{"compound": "one Bi atom on free-standing pristine monolayer GaSe", "system": "at the transition state for passing through", "method": "r²SCAN+rVV10", "deformation energy of the sheet [eV]": 4.29}
{"compound": "non-crystalline In–Ga–Zn oxide with [In]:[Ga]:[Zn] = 4:2:3", "system": "O atom (bonded to 4 Zn; 3.81 Å from the defect) at an O vacancy (charge +2; the missing O was bonded to 1 In, 1 Ga and 2 Zn; nearest metals Zn at 2.3 Å, Zn at 2.3 Å, Ga at 2.9 Å, Ga at 3.2 Å and In at 3.7 Å)", "method": "r²SCAN", "remark": "such values missed their lab check; a learned potential made the glass; includes a lasting rearrangement of the glass", "quadrupole coupling C_Q of ¹⁷O [MHz]": 1.39, "field-gradient asymmetry η": 0.34}
{"compound": "cyclo[C(CH2CH3)(Si)CHCHCHCH] adsorbed on the mixed Ru/Si-terminated (110) surface of CsCl-type RuSi", "method": "RPBE//rev-vdW-DF2", "remark": "the same calculation in rev-vdW-DF2 missed its lab check", "formation energy (against CH4(g), SiH4(g) and H2(g)) [eV]": 8.54}
{"compound": "non-crystalline InGaZnO4", "system": "O atom (bonded to 2 In and 1 Zn; 2.96 Å from the defect) at an O vacancy holding two H (charge 0; as two H on metals; the missing O was bonded to 2 In, 1 Ga and 1 Zn; nearest metals In at 2.1 Å, Zn at 2.2 Å, Ga at 2.3 Å, In at 2.6 Å and Zn at 3.0 Å)", "method": "HSE06 on r²SCAN geometries", "remark": "such values missed their lab check; a learned potential made the glass", "quadrupole coupling C_Q of ¹⁷O [MHz]": 5.54}
{"compound": "the aqueous cleavage of the Si-O bond of Si(OSiH3)(OH)2-OSiH3 (a cluster model of SiO2) by HF with HCl", "system": "3 further explicit waters, etchant at 1 mol/L, its parts already together, an alternative to the lowest path found, associative path", "method": "ωB97M-V/C-PCM//B3LYP-D4", "remark": "this method missed its lab check", "Gibbs energy barrier at 25 °C (largest rise from the reactants or any minimum reached first) [kJ/mol]": 69.4}
{"compound": "gaseous BiCl3", "system": "name: bismuth trichloride", "method": "PBE0-D3(BJ)//ωB97X-D3(BJ)", "remark": "not checked against measurements", "vertical ionization energy [eV]": 10.65, "adiabatic ionization energy [eV]": 10.36, "vertical electron affinity [eV]": 1.50, "adiabatic electron affinity [eV]": 2.31, "anion vertical detachment energy [eV]": 3.79}
{"compound": "clean (001) surface of monoclinic WO3", "system": "ordered monolayer of the sulfonic acid C8H18O3S (R-SO3H → RSO3* + H*, R = octyl, H* on a surface anion)", "method": "rev-vdW-DF2", "remark": "not checked against measurements; a small difference, which magnifies errors; at one density or more, protons moved, so the layer isn't quite the equation's product", "reaction energy per added molecule (on going from 1.84 to 3.69 per nm², negative if favourable) [eV]": -1.9}
{"compound": "NH adsorbed on Ni(111)", "system": "0.85 nm² cell", "method": "optB88-vdW//rev-vdW-DF2", "remark": "not checked against measurements; a forced packing, past saturation", "mean formation energy per adsorbate (16.5 per nm², against NH3(g) and H2(g)) [eV]": 1.09}
{"compound": "monoclinic HfO2", "system": "Cu interstitial (Cu_i), in its lowest form at each charge", "method": "DD-r²SCAN", "remark": "not checked against measurements", "transition level above valence band (+1/-1) [eV]": 5.41, "pressure coefficient of the transition level's height above the valence band (+1/-1) [meV/GPa]": 22, "pressure coefficient of the transition level's depth below the conduction band (+1/-1) [meV/GPa]": -14}
{"compound": "H-terminated Si(001)-(2×1) except at the reaction site", "system": "reaction Ge2H6(g) → GeH3* + GeH3* (dissociative adsorption; GeH3 goes to the Si atom and GeH3 to the C atom) at the two atoms of one dimer (bare Si and bare C), 2.36 nm² cell", "method": "rev-vdW-DF2//r²SCAN+rVV10", "remark": "not checked against measurements", "adsorption energy before reaction (negative if bound) [eV]": -0.39, "reaction energy (from the separated reactants to the product, at the best site found) [eV]": -2.13}
{"compound": "quartz (SiO2)", "space_group": "P3221", "system": "Fe interstitial (Fe_i), charge +2, spin 2, about C1 symmetry, nucleus: O with 2 Si at 1.66 to 1.67 Å and 1 Fe at 2.25 Å, 2.25 Å from the atom with the most spin", "method": "HSE06", "isotropic ¹⁷O hyperfine coupling a [MHz]": -8.01, "axial ¹⁷O hyperfine coupling b (A∥ = a + 2b) [MHz]": -1.88, "net spin on the atom (in its Voronoi cell) [electrons]": 0.038, "net s spin on the atom (in its PAW sphere) [electrons]": 0.004, "net p spin on the atom (in its PAW sphere) [electrons]": 0.025}
{"compound": "Ru solute atom at the Σ3 (112) symmetric tilt grain boundary about [1-10] in fcc Cu", "system": "one solute atom per 0.63 nm²", "method": "RPBE", "remark": "the same calculation in r2SCAN missed its lab check", "segregation energy from a substitutional site in bulk Cu (negative if bound) (most stable site) [eV]": -0.03}
{"compound": "transition state of the gas-phase ligand exchange Ru(C2H5)Cp(CO)2 + Al(CH3)3 → Ru(CH3)Cp(CO)2 + Al(C2H5)(CH3)2", "system": "singlet path, step 1 of 2", "method": "ωB97X-D3(BJ)", "Ru-C distance (bond that the reaction breaks) [Å]": 2.20, "Ru-C Mayer bond order (bond that the reaction breaks)": 0.75, "Al-C distance (bond that the reaction breaks) [Å]": 2.03, "Al-C Mayer bond order (bond that the reaction breaks)": 0.80, "Ru-C distance (bond that the reaction forms) [Å]": 2.69, "Ru-C Mayer bond order (bond that the reaction forms)": 0.27}
{"compound": "an O vacancy near the interface of amorphous HfO2 on amorphous Al2O3", "system": "4.2 Å into the amorphous Al2O3 from interface 2, at a site bonded to 3 Al", "method": "r²SCAN", "remark": "one site in one model; a metastable level in HSE06; a nearby site is lower; a lower state of another sort isn't counted; a lower structure may be missing; the same calculation in HSE06 missed its lab check", "transition level above valence band of amorphous HfO2 (+2/+1) [eV]": 3.35}
{"compound": "Sb on Sn's site beside a vacancy of S in free-standing monolayer 1T-SnS2", "method": "rev-vdW-DF2", "most stable charge with Fermi level in mid gap [e]": 1}
{"compound": "gas-phase dissociative electron attachment e⁻ + Mo(NtBu)2(OH) → Mo(NtBu)(OH)⁻ + NtBu", "method": "PBE0-D3(BJ)//ωB97X-D3(BJ)", "remark": "not checked against measurements", "thermochemical threshold energy at 0 K [eV]": 3.66}
{"compound": "gas-phase dissociative ionization e⁻ + AlH(OtBu) → AlH + OtBu⁺ (rearranged) + 2 e⁻", "method": "ωB97M-V//ωB97X-D3(BJ)", "remark": "not checked against measurements", "thermochemical threshold energy at 0 K [eV]": 9.16}
{"compound": "isolated Cu adatom on Ru(0001) with 25% Ni in the top layer", "method": "transition-state theory on PBEsol with r²SCAN+rVV10's prefactor", "remark": "not checked against measurements; the added element's arrangement is assumed; only a scale, as the barrier is under 3 kT", "rate per path of hopping in the easiest direction (400 °C) [s⁻¹]": 1.6e+11}
{"compound": "surface reaction Al(CH3)2BrCl(ads) + TaBr4(ads) → Ta(CH3)Br4(ads) + Al(CH3)BrCl(ads) on Al-terminated Al3Ta(110)", "method": "rev-vdW-DF2", "remark": "this method puts whole depositions too far uphill", "reaction energy (each species adsorbed separately) [eV]": 0.51}
{"compound": "otherwise H-covered Si(001)-2×1", "system": "band of the scissor of SiH2 bonded to C and Cl (one mode per cell) at the reacting site after the step SiH2Cl2(g) → SiH2Cl* + Cl* (at the two atoms of one dimer (bare Si and bare C)), 2.4 nm² cell", "method": "r²SCAN+rVV10", "remark": "not checked against measurements; this method's intensities are noisy on Si and Ge, and weak ones by twofold or more; the product may have lower forms", "infrared intensity (per cell, field normal to the surface) [km/mol]": 4.7}
{"compound": "clean (110) facet of W", "system": "bis(cyclopentadienyl)dihydridomolybdenum adsorbed, 1.13 nm² cell", "method": "r²SCAN+rVV10", "remark": "the adsorbed molecule has a nearly broken bond", "shortest distance from the molecule's Mo to the surface's W [Å]": 2.56, "shortest distance from the molecule's C to the surface's W [Å]": 2.13, "shortest distance from the molecule's H to the surface's W [Å]": 1.91, "elongation of the molecule's most stretched Mo-C bond on adsorption [%]": 105, "net Bader charge of the adsorbed molecule [e]": -1.54}
{"compound": "thermal ALD of NiSi on Ni/Si-terminated NiSi(111) from Ni(Me-amd)2, then SiH2Cl2", "system": "doses: 10 Pa for 2 s then 100 Pa for 10 s, with 5 s purges, Me-amd: N,N'-dimethylacetamidinate", "method": "a mean-field microkinetic model on optB88-vdW//rev-vdW-DF2 (worse than guessing on published processes)", "remark": "this model missed its lab check; growth from the precursor alone may be false; the precursor already loosens a ligand as it lands; the model has no sink for the precursor's carbon, so any that stays limits growth; unlimited, CVD-like growth from an endless supply of gas, off the film's composition, with solid C favoured; the precursor alone deposits more if its residues can form a compound", "net Ni growth per cycle (400 °C) [atoms/nm²]": 1200, "net Si growth per cycle (400 °C) [atoms/nm²]": 0.00}
{"compound": "gas-phase dissociative electron attachment e⁻ + Sb(OMe) → Sb + OCH3⁻", "method": "PBE0-D3(BJ)//ωB97X-D3(BJ)", "remark": "not checked against measurements", "thermochemical threshold energy at 0 K [eV]": 1.01}
{"compound": "atomic Si adsorbate/Al3Sc(111) (mixed Al/Sc termination)", "method": "rev-vdW-DF2", "remark": "this method missed its lab check", "formation energy (against SiH4(g) and H2(g)) [eV]": -0.38}